Within rev-vdW-DF2, subsurface interstitial Si under the Al-terminated Al3Ti(110) surface (1.4 Si atoms/nm², most stable site 2.15 to 5 Å deep) (remark: metastable, as a structure with a displaced host atom lies over 1 eV lower) is found to have a vibrational frequency of Si in the fixed host (lowest of three modes) of 329 cm⁻¹, a vibrational frequency of Si in the fixed host (middle of three modes) of 341 cm⁻¹ and a vibrational frequency of Si in the fixed host (highest of three modes) of 381 cm⁻¹.